crystal, space group, case, functional, heat of solution of Pd [eV], heat of solution of Pd at saturation [eV], change of volume by one atom of Pd [Å³]
Hf₃YN₄, P6₃/mmc, dilute Pd dopant, DFT (r2SCAN), 1.13, 1.77, -0.1